Computed values

When an isolated pair of neutral Mg and Zr atoms (lowest electronic state found) is calculated with scalar-relativistic r²SCAN, the HOMO eigenvalue at an interatomic distance of 0.5 Å is -2.64 eV, the HOMO eigenvalue at an interatomic distance of 0.6 Å is -4.30 eV, the HOMO eigenvalue at an interatomic distance of 0.7 Å is -4.57 eV, the HOMO eigenvalue at an interatomic distance of 0.8 Å is -4.38 eV, the HOMO eigenvalue at an interatomic distance of 0.9 Å is -3.71 eV and the HOMO eigenvalue at an interatomic distance of 1 Å is -3.67 eV.
We ran rev-vdW-DF2//r²SCAN+rVV10 on AlMe3 adsorbed on GaN(0001), with NH2 on three in four of the top Ga atoms and NH3 on the rest (molecular adsorbate, areal density 0.95 nm⁻²) (remark: not checked against measurements; the slab has an unscreened polarization field) and found that its adsorption energy referenced to ½ (AlMe3)2 is -0.47 eV.